formula  system  method  remark  one-sigma scatter of initial-state 1s BE shifts among O atoms [eV]  most negative deviation of the initial-state oxygen 1s binding energy from its mean [eV]  max. initial-state O 1s BE shift (vs. the mean of these O atoms) [eV]
amorphous GaZnO_x (Ga/Zn = 1/1)  90 O atoms, sample 7, generated by quenching, no defect introduced  DFT (r2SCAN)  not checked against measurements; a learned potential made the glass  0.31  -0.74  0.78